DFT results

With r2SCAN meta-GGA, we obtain for Ga3AlN4 (P-43m) (remark: signs depend on the cell's orientation) an ions' part of the Pockels coefficient (r41) of 0.69 pm/V.